DFT results

Formula & Case & Functional & Remark & Result \\
\hline
InGaZnO$_{4}$ with an amorphous structure & Ga atom (bonded to 4 O; 2.47 Å from the defect) at interstitial H (charge -1; as a hydroxyl; nearest metals Ga at 2.5 Å, Ga at 2.5 Å, Zn at 2.6 Å, Zn at 3.0 Å and In at 3.3 Å) & r2SCAN meta-GGA & such values missed their lab check; a learned potential made the glass; it may ionize in a larger cell; metals trap two of the electrons, and in HSE06 such forms are almost never as stable as charge +1; includes a lasting rearrangement of the glass; the sign means little, as η is near 1 & quadrupole coupling C_Q of ⁷¹Ga -26.3 MHz; field-gradient asymmetry η 0.90 \\
amorphous In-Ga-Zn oxide (In:Ga:Zn = 1:3:2) & Ga atom (bonded to 4 O; 3.06 Å from the defect) at interstitial H (charge -1; as H on metal; nearest metals Ga at 1.5 Å, Zn at 2.6 Å, Ga at 3.0 Å, Ga at 3.0 Å and Ga at 3.1 Å) & LAK on r2SCAN geometries & such values missed their lab check; a learned potential made the glass; usually not the lowest form at this charge & quadrupole coupling C_Q of ⁷¹Ga 18.2 MHz \\
amorphous gallium-zinc oxide (1:2 Ga:Zn) & Ga atom (bonded to 4 O; to 5 O without the defect; 3.38 Å from the defect) at an O vacancy holding two H (charge 0; as two H on metals; the missing O was bonded to 2 Ga and 1 Zn; nearest metals Ga at 1.8 Å, Zn at 2.0 Å, Zn at 2.5 Å, Zn at 2.6 Å and Zn at 3.5 Å) & HSE06 on r2SCAN geometries & such values missed their lab check; a learned potential made the glass; includes a lasting rearrangement of the glass & quadrupole coupling C_Q of ⁷¹Ga -6.6 MHz \\
amorphous 1:2:1 indium-gallium-zinc oxide & Ga atom (bonded to 4 O at 1.83 to 1.88 Å) (the lower in coupling of 2 such), sample 2, generated by quenching, no defect introduced & LAK on r2SCAN geometries & such values missed their lab check; a learned potential made the glass & quadrupole coupling C_Q of ⁷¹Ga 7.5 MHz \\
amorphous 1:1:2 indium-gallium-zinc oxide & Ga atom (bonded to 4 O at 1.81 to 1.85 Å), sample 4, generated by quenching, no defect introduced & r2SCAN meta-GGA & such values missed their lab check; a learned potential made the glass & quadrupole coupling C_Q of ⁷¹Ga -13.9 MHz; field-gradient asymmetry η 0.58 \\
amorphous 2:1:1 indium-gallium-zinc oxide & Ga atom (bonded to 4 O; 3.37 Å from the defect) at an O vacancy (charge 0; the missing O was bonded to 2 Ga and 1 Zn; nearest metals Zn at 1.5 Å, Ga at 1.6 Å, Ga at 2.3 Å, Ga at 2.5 Å and Ga at 3.4 Å) & LAK on r2SCAN geometries & such values missed their lab check; a learned potential made the glass & quadrupole coupling C_Q of ⁷¹Ga 11.2 MHz \\
amorphous In-Ga oxide (In:Ga = 1:2) & Ga atom (bonded to 5 O at 1.89 to 2.03 Å), defect-free, quenched sample 1 & r2SCAN with semicore states & such values missed their lab check; a learned potential made the glass & quadrupole coupling C_Q of ⁷¹Ga 11.2 MHz \\
amorphous In-Ga-Zn oxide (In:Ga:Zn = 2:2:1) & Ga atom (bonded to 4 O; 2.65 Å from the defect) at interstitial H (charge -1; as a hydroxyl; nearest metals Zn at 2.2 Å, In at 2.5 Å, In at 2.6 Å, Ga at 2.7 Å and Zn at 2.7 Å) & r2SCAN meta-GGA & such values missed their lab check; a learned potential made the glass; metals trap two of the electrons, and in HSE06 such forms are almost never as stable as charge +1; includes a lasting rearrangement of the glass & quadrupole coupling C_Q of ⁷¹Ga 14.4 MHz; field-gradient asymmetry η 0.49 \\
amorphous 1:3:6 indium-gallium-zinc oxide & Ga atom (bonded to 4 O; 3.25 Å from the defect) at an O vacancy holding one H (charge -1; as H on metal; the missing O was bonded to 1 In, 1 Ga and 1 Zn; nearest metals Ga at 2.1 Å, Zn at 2.3 Å, Zn at 3.1 Å, In at 3.4 Å and Zn at 3.5 Å) & HSE06 on r2SCAN geometries & such values missed their lab check; a learned potential made the glass; it may ionize in a larger cell; metals trap two of the electrons, and in HSE06 such forms are almost never as stable as charge +1 & quadrupole coupling C_Q of ⁷¹Ga -11.8 MHz \\
amorphous 3:1:2 indium-gallium-zinc oxide & Ga atom (bonded to 4 O at 1.81 to 1.90 Å), sample 5, generated by quenching, no defect introduced & r2SCAN meta-GGA & such values missed their lab check; a learned potential made the glass & quadrupole coupling C_Q of ⁷¹Ga -12.9 MHz; field-gradient asymmetry η 0.64 \\
amorphous In-Ga oxide (In:Ga = 1:5) & Ga atom (bonded to 5 O; 2.35 Å from the defect) at interstitial H (charge +1; as a hydroxyl; nearest metals Ga at 2.4 Å, Ga at 2.5 Å, In at 2.7 Å, Ga at 2.8 Å and Ga at 3.0 Å) & LAK on r2SCAN geometries & such values missed their lab check; a learned potential made the glass & quadrupole coupling C_Q of ⁷¹Ga 7.6 MHz \\
amorphous Ga-Zn oxide (Ga:Zn = 2:1) & Ga atom (bonded to 4 O; 2.81 Å from the defect) at an O vacancy holding two H (charge +2; as one H on metal and a hydroxyl; the missing O was bonded to 3 Ga; nearest metals Ga at 1.6 Å, Ga at 2.0 Å, Ga at 2.3 Å, Zn at 3.1 Å and Ga at 3.2 Å) & LAK on r2SCAN geometries & such values missed their lab check; a learned potential made the glass & quadrupole coupling C_Q of ⁷¹Ga -20.0 MHz \\
amorphous 1:4:1 indium-gallium-zinc oxide & Ga atom (bonded to 4 O at 1.80 to 1.93 Å), sample 2, generated by quenching, no defect introduced & HSE06 on r2SCAN geometries & such values missed their lab check; a learned potential made the glass & quadrupole coupling C_Q of ⁷¹Ga 15.2 MHz \\
amorphous Ga2O3 & Ga atom (bonded to 5 O and 1 H; to 5 O without the defect; 2.08 Å from the defect) at an O vacancy holding two H (charge 0; as two H on metals; the missing O was bonded to 3 Ga; nearest metals Ga at 1.7 Å, Ga at 1.9 Å, Ga at 2.1 Å, Ga at 2.9 Å and Ga at 3.2 Å) & HSE06 on r2SCAN geometries & such values missed their lab check; a learned potential made the glass & quadrupole coupling C_Q of ⁷¹Ga -10.5 MHz \\
amorphous indium-gallium oxide (2:1 In:Ga) & Ga atom (bonded to 4 O at 1.81 to 1.91 Å) (the higher in coupling of 2 such), sample 1, generated by quenching, no defect introduced & r2SCAN with semicore states & such values missed their lab check; a learned potential made the glass & quadrupole coupling C_Q of ⁷¹Ga 21.6 MHz \\
amorphous In-Ga-Zn oxide (In:Ga:Zn = 1:1:4) & Ga atom (bonded to 4 O at 1.82 to 1.88 Å) (the lower in coupling of 2 such), defect-free, quenched sample 4 & r2SCAN meta-GGA & such values missed their lab check; a learned potential made the glass & quadrupole coupling C_Q of ⁷¹Ga 8.7 MHz; field-gradient asymmetry η 0.08 \\
amorphous 4:1:1 indium-gallium-zinc oxide & Ga atom (bonded to 6 O at 1.94 to 2.15 Å), sample 4, generated by quenching, no defect introduced & HSE06 on r2SCAN geometries & such values missed their lab check; a learned potential made the glass & quadrupole coupling C_Q of ⁷¹Ga 14.3 MHz \\
amorphous In-Ga oxide (In:Ga = 1:1) & Ga atom (bonded to 4 O; 3.60 Å from the defect) at an O vacancy holding two H (charge +2; as one H on metal and a hydroxyl; the missing O was bonded to 2 In and 1 Ga; nearest metals Ga at 1.9 Å, In at 2.3 Å, In at 2.3 Å, Ga at 3.6 Å and In at 3.7 Å) & HSE06 on r2SCAN geometries & such values missed their lab check; a learned potential made the glass & quadrupole coupling C_Q of ⁷¹Ga 7.3 MHz \\
amorphous 3:2:1 indium-gallium-zinc oxide & Ga atom (bonded to 4 O at 1.81 to 1.94 Å), sample 1, generated by quenching, no defect introduced & r2SCAN with semicore states & such values missed their lab check; a learned potential made the glass & quadrupole coupling C_Q of ⁷¹Ga -23.7 MHz \\
amorphous 5:1:6 indium-gallium-zinc oxide & Ga atom (with a share of the trapped electrons; neighbours O at 1.81 and 1.87 Å; nearest metal In at 2.80 Å; 2.3 Å from the defect) at an O vacancy holding one H (charge -1; as H on metal; the missing O was bonded to 1 In, 1 Ga and 2 Zn; nearest metals Zn at 2.0 Å, In at 2.1 Å, Zn at 2.3 Å, Ga at 2.4 Å and Zn at 2.9 Å) & HSE06 on r2SCAN geometries & such values missed their lab check; a learned potential made the glass; it may ionize in a larger cell; metals trap two of the electrons, and in HSE06 such forms are almost never as stable as charge +1 & quadrupole coupling C_Q of ⁷¹Ga 51.0 MHz; field-gradient asymmetry η 0.33 \\
amorphous 2:1:2 indium-gallium-zinc oxide & Ga atom (bonded to 4 O at 1.82 to 1.87 Å), sample 1, generated by quenching, no defect introduced & LAK on r2SCAN geometries & such values missed their lab check; a learned potential made the glass & quadrupole coupling C_Q of ⁷¹Ga 11.1 MHz \\
amorphous 2:3:1 indium-gallium-zinc oxide & Ga atom (bonded to 5 O at 1.88 to 2.03 Å), sample 1, generated by quenching, no defect introduced & r2SCAN with semicore states & such values missed their lab check; a learned potential made the glass; the sign means little, as η is near 1 & quadrupole coupling C_Q of ⁷¹Ga 11.9 MHz \\